Calculated properties

DFT (r2SCAN) gives cubic GaSb [F-43m] (sheared along [11-2] on (111) with all other stress components relaxed to a constant 2 GPa hydrostatic tension, stress and strain in excess of their hydrostatic values) a Ga-Sb bond length (most elongated bond of this type) under a shear strain of 17.5% of 2.727 Å, a Ga-Sb bond length (most elongated bond of this type) under a shear strain of 21% of 2.739 Å, a Ga-Sb bond length (most elongated bond of this type) under a shear strain of 24.5% of 2.751 Å, a Ga-Sb bond length (most elongated bond of this type) under a shear strain of 28% of 2.763 Å, a Ga-Sb bond length (most elongated bond of this type) under a shear strain of 31.5% of 2.774 Å and a Ga-Sb bond length (most elongated bond of this type) under a shear strain of 35% of 2.786 Å.
DFT (r2SCAN) gives a Ga atom (bonded to 4 O; 3.55 Å from the defect) at interstitial H (charge -1; as a hydroxyl; nearest metals In at 2.4 Å, Zn at 2.4 Å, In at 2.5 Å, Ga at 2.6 Å and In at 3.1 Å) in a-InGaZnO (In:Ga:Zn = 3:2:1) (remark: not checked against measurements; a learned potential made the glass; metals trap two of the electrons, and in HSE06 such forms are almost never as stable as charge +1; without the cell's charged background, about 0.2 eV higher per unit of positive charge; with the core hole its sign may differ) a ΔEB(Ga 1s, initial state) with respect to the pristine-film Ga average of -0.01 eV and an initial-state Ga 1s core-level binding energy shift relative to the same atom in the defect-free structure of 0.01 eV.
r2SCAN-D4//ωB97X-D3(BJ) predicts that the MoBr3 + SiBrCl3 abstraction channel of the gas-phase MoBr4 + SiCl3 reaction (remark: the same calculation in ωB97M-V missed its lab check on activation energies) has a ΔH‡ for the quartet channel at T = 298 K referenced to the isolated reactants of -1.7 kJ mol⁻¹.
r2SCAN with semicore states predicts that an In atom (bonded to 6 O at 2.15 to 2.28 Å) in a-InGaZnO (In:Ga:Zn = 1:4:1) (defect-free, melt-quenched sample 4) (remark: such values missed their lab check, which had only other elements; a learned potential made the glass) has a ¹¹⁵In nuclear quadrupole coupling constant (C_Q) of 89 MHz.
rev-vdW-DF2 gives S/TiC(100) (single adatom, bare surface) (remark: the same calculation in r2SCAN+rVV10 missed its lab check on barriers) an Ed (hopping, easiest direction) of 0.701 eV.
DFT (r2SCAN) gives a freestanding nanowire (growth direction [2-1-10], diameter 1.08 nm) of trigonal Al3Ni2 [P-3m1] (wire stoichiometry Al16Ni11, 27 atoms in the 1D unit cell) a N_broken/N_bulk for bonds no longer than 2.91 Å in the ideal cut of 21 % and a ratio of undercoordinated to total atoms Nuc/N_tot for the ideal bulk truncation of 70 %.
transition-state theory on HSE06-D3(BJ)//r2SCAN+rVV10 predicts that the reaction O-TiCl3* + H2O → O-TiCl2(OH)* + HCl (co-reactant's ligand exchange; following O-H* + TiCl4 → O-TiCl3* + HCl; the grafted Ti is bonded to two O and one OH of the surface) on amorphous Ta2O5 with 4.7 × 10¹⁴ OH groups/cm² (in-plane supercell area of 1.27 nm²) (remark: r2SCAN+rVV10 missed its lab check on barriers; a higher saddle may lie on the way; one patch of a glass that a learned potential made; the barrier may be largely the molecule's release from another site; the products lie above the transition state) has a decadic logarithm of the rate of passage over the barrier (s⁻¹ per empty site) starting from gas at 1 Torr and 200 °C of 0.5, a decadic logarithm of the rate of passage over the barrier (s⁻¹ per empty site) starting from gas at 1 Torr and 300 °C of 0.8, a decadic logarithm of the rate of passage over the barrier (s⁻¹ per empty site) starting from gas at 1 Torr and 400 °C of 1.0, a log10 k for the surface reaction of the adsorbed reactant (k in s⁻¹, 100 °C) of -0.4, a log10 k for the surface reaction of the adsorbed reactant (k in s⁻¹, 200 °C) of 2.3 and a log10 k for the surface reaction of the adsorbed reactant (k in s⁻¹, 300 °C) of 4.1.
r2SCAN+rVV10 predicts that an antiparallel bilayer of CdI2-type ZnCl2 on GaS sliding from AbbA BaC to AbbA CbA stacking (stacking order: bottom → top, anions: uppercase, in-plane lattices: strained to match) (remark: not checked against measurements) has an in-plane lattice parameter a of 3.559 Å, an in-plane biaxial strain of the GaS layer of -0.49 %, a biaxial strain of the CdI2-type ZnCl2 layer of 0.92 %, a change in the electrostatic potential offset (upper vacuum plateau minus lower) of 11.5 mV, a half the magnitude of the change in 2D out-of-plane polarization on switching of 0.051 pC/m and an interlayer binding energy (in AbbA BaC stacking) of 13.78 meV/Å².
DFT (r2SCAN) gives Ca on Y's site in orthorhombic YF3 [Pnma] a no. of unpaired e⁻ (charge 0) of 1 and a no. of unpaired e⁻ (charge -1) of 0.0.
CCSD(T)//ωB97X-D3(BJ) predicts that the gas-phase reaction e + WCl3Br2 → WCl2Br2 + Cl⁺ + 2e (remark: not checked against measurements; some of this molecule's thresholds have a large triples correction) has a thermochemical threshold at 0 K of 15.58 eV.
DFT (PBEsol) predicts that W at the Σ7 symmetric tilt GB with (321) boundary plane and [-111] rotation axis in fcc Ir (area per solute atom of 0.83 nm²) (remark: only its sign in r2SCAN was checked against measurements) has a Rice-Wang change in cleavage work per impurity atom (negative when embrittling), impurity at its minimum-energy site on either cleaved surface of -0.27 eV.
one-shot HSE06 on r2SCAN+rVV10 orbitals and geometries predicts that a free-standing (101) film of 6 cation layers cut from tetragonal (P42/nmc) Hf0.5Zr0.5O2 (indexed on a 3.6 × 3.6 × 5.2 Å cell, Hf and Zr in alternate planes, bare, doped with 1 Mg for Hf and 1 O vacancy per 45 Å² cell, dopants in the second cation layer) (remark: not checked against measurements; the doped film is only metastable; the k-mesh can miss a band edge) has an ionisation energy I for the face near the dopant sites of 6.88 eV, an ionization energy at the surface far from the dopants of 7.89 eV, a χ (dopant-side surface) of 1.40 eV, a depth of the conduction band minimum below the vacuum level of the far face of 2.41 eV and a calculated Eg (counting any surface states) of 5.48 eV.
r2SCAN ΔSCF gives the complex formed by O-site F and O-site F in cubic Sc2O3 (charge -2, atom: F with 3 Sc at 2.13 to 2.19 Å, 1 F at 2.38 Å and 3 O at 2.40 to 2.74 Å, part of the defect) (remark: such values missed their lab check, which had only other elements) a ΔEB(F 1s) relative to F_O (q = +1) of -2.42 eV, an initial-state F 1s binding-energy shift with respect to the F_O defect with charge +1 of -2.18 eV and a final-state contribution to the F 1s core-level shift relative to F on the O site in charge state +1 of -0.24 eV.
harmonic transition-state theory on RPBE//rev-vdW-DF2 predicts that the reaction Ni(CH2CHCH2)2* → Ni(CH2CHCH2)* + CH2CHCH2* on Al/Ni-terminated NiAl(110) precovered with 5.3 C2H5 per nm² (0.94 nm² cell) (remark: the layer has a lower arrangement that the search missed; the layer rearranges into a higher form than its reference, and a lower one may exist; may be too fast, as any rise to the separated fragments isn't counted) has a common logarithm of the reaction probability per surface collision from the gas phase at 300 °C, layer blocking not included of -36.5.
hybrid DFT (HSE06) gives V_Ga near the interface of pseudomorphic Al0.5Ga0.5N on GaN(0001) (1.6 Å into GaN from interface 2, N-polarity (000-1) face of GaN touching Al0.5Ga0.5N, 4 bonds to N) (remark: one site in one model; the defect moves or rebonds away from this site) a net spin moment of the cell at charge +4 of 1 μB, a R_min(N-N) across the vacancy (charge +4) of 1.26 Å and a highest Hirshfeld atomic spin density, on N, q = +4 of 0.75 μB.
r2SCAN+rVV10 predicts that monoclinic (P21/c) ZrO2 with Si on 6.25% of the cation sites and Ce on 6.25% of the cation sites (stress-free, one quasi-random Zr28Si2Ce2O64 cell) (remark: the monoclinic phase is strongly distorted) has an average length of bonds to Ce of 2.256 Å.
ωB97X-D3(BJ) predicts that an intermediate of the gas-phase silylation Ir(acac)(cod) + SiH2Cl2 → Ir(SiHCl2)(cod) + Hacac (singlet, whose only reacting bonds are the old Ir-O and the new Ir-Si; Hacac: acetylacetone (enol), acac: acetylacetonate, cod: 1,5-cyclooctadiene) has a r(H–O) for the bond made in the reaction of 2.46 Å and a Mayer bond index of the H-O bond that the reaction creates of 0.00.
r2SCAN+rVV10 gives a loss peak (mostly the antisymmetric N-H stretch of weakly hydrogen-bonded NH2 bonded to Si) in the infrared difference spectrum (after less before, reacting groups only, field normal to the surface, 20 cm-1 line width) of the step N-H* + Ru(EtCp)(dmpd) → N-Ru(EtCp)* + Hdmpd (dmpd = 2,4-dimethylpentadienyl) on β-Si3N4(0001) with 6.0 NH2 and 6.0 NH per nm² (1.5 nm² cell) (remark: such values missed their lab check in r2SCAN+rVV10; the product may have lower forms) a harmonic vibrational frequency of 3605 cm⁻¹.
rev-vdW-DF2 predicts that CH3NH2* → CH2NH2* + H* on the Mo/Si-terminated (110) surface of tetragonal MoSi2 has a d(C–H) at the transition state for the bond being cleaved of 1.55 Å, a ν‡ (magnitude of the imaginary frequency, fixed slab) of 897 cm⁻¹, a net Bader charge of the adsorbate at the transition state of -0.44 e and a ZPE correction to Ea,fwd of -0.17 eV.
transition-state theory with Eckart tunneling on PW6B95-D3(BJ)//ωB97X-D3(BJ) gives the reaction of W(OH)2Br3 with H2O to form W(OH)3Br2 and HBr in the gas phase (remark: the same calculation in ωB97M-V missed its lab check on rates; strong spin-orbit coupling is left out) a log10 k_HPL at 100 °C (k in cm³/molecule/s) of -16.6, a log10 k_HPL at 200 °C (k in cm³/molecule/s) of -16.0, a log10 k_HPL at 300 °C (k in cm³/molecule/s) of -15.6 and a log10 k_HPL at 400 °C (k in cm³/molecule/s) of -15.2.
rev-vdW-DF2 gives an ordered monolayer of the sulfonic acid C12H26O3S (R-SO3H → RSO3* + H*, R = dodecyl, H* on a surface anion) on bare rutile TiO2(110) (5.23 molecules per nm², 2 per cell) (remark: this kind of calculation missed its lab check; sensitive to the slab's thickness; such changes were mostly too negative; not every molecule is bonded to the surface; protons moved, so the layer isn't quite the equation's product) a coating-induced vacuum level shift without band bending of -1.17 eV.
PBE0-D3(BJ)//ωB97X-D3(BJ) gives the gas-phase ion-pair formation e⁻ + WCl5(NEt2) → WCl5⁻ + NEt2⁺ (rearranged) + e⁻ (remark: not checked against measurements) a thermochemical threshold at 0 K of 3.95 eV.
PBEsol on r2SCAN geometries gives Mg migration by the vacancy mechanism in Mo2C [Pbcn] (on Mo's site, paired with a vacancy of Mo, axes a < c < b) (remark: not checked against measurements; activation energies built on it missed their lab check) an activation energy for migration within the (010) plane of 3.01 eV, an upper limit on the migration energy for diffusion in all three dimensions of 3.01 eV and a highest transition-state energy among the impurity hops, referenced to the ground-state impurity–vacancy complex of 1.12 eV.
HSE06-D3(BJ)//r2SCAN+rVV10 with a ωB97M-V cluster correction predicts that the reaction O-H* + O-SnMe3* → (O)2SnMe2* + CH4 (later ligand exchange; following O-H* + SnMe4 → O-SnMe3* + CH4; the grafted Sn is bonded to one O of the surface) on amorphous SiO2 with 4.1 × 10¹⁴ OH groups/cm² (in-plane supercell area of 1.45 nm²) (remark: not checked against measurements; may be largely strain; one patch of a glass that a learned potential made) has a reaction energy to the separated products of -0.23 eV, an E_adsorbed products − E_reactants, before desorption of -0.46 eV and a volatile by-product desorption energy of 0.24 eV.
DFT (r2SCAN) predicts that Al-site As in sapphire (Al2O3) (net spin moment: 0 μB for charge +2, 1 μB for charge +1) (remark: one charge is never the lowest (negative U); from an extrapolated curve; such barriers missed their lab check, and real ones can be far lower) has a classical electron trapping barrier from configuration-coordinate potential energy curves, defect charge +2 before capture of 0.58 eV.
DFT (r2SCAN) predicts that cubic AlCo [Pm-3m] (isotropic in-plane tensile strain, (110) orientation, out-of-plane lattice spacing optimized) (remark: run without spin, though a magnetic state lies lower at the highest stress) has a strain along the plane normal under 0.8% biaxial strain of -0.4 %, a strain along the plane normal under 2% biaxial strain of -1.0 %, a strain along the plane normal under 4% biaxial strain of -2.0 %, a strain along the plane normal under 6% biaxial strain of -3.1 %, a strain along the plane normal under 8% biaxial strain of -4.3 % and a strain along the plane normal under 10% biaxial strain of -5.6 %.
PBEsol ΔSCF on r2SCAN+rVV10 geometries gives a C atom (bonded to 3 H and C; one of 2 alike) of intact adsorbed acetone on hydroxylated monoclinic ZrO2(-111), with 4.5 bridging OH per nm² (coverage 0.75 per nm²) (remark: not checked against measurements; a bond of the surface opens) a C 1s BE shift relative to C bonded to 3 H and C in isolated gas-phase Me2CO of -1.54 eV.
PBEsol on r2SCAN geometries predicts that Al-site Si in cubic Al2Au [Fm-3m] (chemical-potential range limited by precipitation of the pure elements or by vacancies forming spontaneously, without other compounds as competing phases) (remark: not checked against measurements) has a Si impurity formation energy in the Au-rich limit, referenced to bulk Si of 0.07 eV and a Si impurity formation energy in the Al-rich limit, referenced to bulk Si of 0.75 eV.
binary-encounter-Bethe (BEB) theory on G0W0 levels//ωB97X-D3(BJ) gives gaseous CH2(SiMe3)2 (name: bis(trimethylsilyl)methane) (remark: not checked against measurements) an electron-impact TICS at 10 eV of 0.00206 Å², an electron-impact TICS at 12 eV of 0.922 Å², an electron-impact TICS at 15 eV of 3.94 Å², an electron-impact TICS at 20 eV of 11.3 Å², an electron-impact TICS at 30 eV of 21.2 Å² and an electron-impact TICS at 50 eV of 28.5 Å².
rev-vdW-DF2//r2SCAN+rVV10 gives the reaction Co* + 2 CH3COOH(g) → Co vacancy holding 2 H + Co(CH3COO)2(g) at a top Co atom (originally bonded to 5 O) on CoO(100) at zero adsorbate coverage (surface area of 1.42 nm² per cell) (remark: r2SCAN+rVV10 missed its lab check on which materials etch; a structure isn't fully relaxed; another spin state is close in energy; its electronic state is in doubt) an overall reaction energy, normalized per atom removed of -0.13 eV.
transition-state theory with Eckart tunneling on r2SCAN-D4//ωB97X-D3(BJ) predicts that the gas-phase ligand metathesis of allyl(cyclopentadienyl)nickel with SiCl(CH3)3 giving chloro(cyclopentadienyl)nickel and Si(CH2CHCH2)(CH3)3 (remark: not checked against measurements; needs a change of spin, so may be far slower; a path in another spin may be far faster) has a log10 of the triplet-channel high-pressure limiting rate coefficient in cm³ molecule⁻¹ s⁻¹ at 100 °C of -37.6, a log10 of the triplet-channel high-pressure limiting rate coefficient in cm³ molecule⁻¹ s⁻¹ at 200 °C of -32.8, a log10 of the triplet-channel high-pressure limiting rate coefficient in cm³ molecule⁻¹ s⁻¹ at 300 °C of -29.6 and a log10 of the triplet-channel high-pressure limiting rate coefficient in cm³ molecule⁻¹ s⁻¹ at 400 °C of -27.3.
RPBE on rescaled r2SCAN geometries predicts that the Ti_Al + N_i defect complex in cubic Al [Fm-3m] (108 atoms in the defect-free supercell) (remark: not checked against measurements; the interaction reaches far, so further shells and periodic images may matter) has an E_bind for the most energetically favourable geometry found (positive if bound) of 0.120 eV.